crystal & symmetry & theory & remark & formation energy from the elements [eV atom⁻¹] \\
\hline
La$_3$Mn$_2$O$_7$ & Cmcm, orthorhombic & PBE+U & - & -3.15 \\
Ba$_4$HgSnS$_6$ & P$\bar{3}$m1, trigonal & PET-OMat-S (machine-learned potential) & - & -1.41 \\
TaNbN$_2$ & P$\bar{6}$m2, hexagonal & PET-OMAD-S (machine-learned potential) & - & -1.36 \\
WTiN & Pmn21 & PBE & doubtful: it includes the strain energy of another functional's geometry & -0.82 \\